DFT results

GaN, substitutional sodium on the gallium site (Na_Ga), charge 0, spin 1, about Cs symmetry, nucleus: N with 3 Ga at 1.94 to 1.96 Å and 1 Na at 2.25 Å, with the most spin, mean of 2 alike
functional: hybrid DFT (HSE06)
net p spin on the atom (in its PAW sphere): 0.511 electrons

monoclinic HfO2, substitutional iron on the hafnium site (Fe_Hf), charge +2, spin 3, about C1 symmetry, nucleus: O with 1 Fe at 1.95 Å and 3 Hf at 2.24 to 2.64 Å, 1.95 Å from the atom with the most spin
functional: hybrid DFT (HSE06)
remark: a lower, rearranged state exists
net p spin on the atom (in its PAW sphere): 0.114 electrons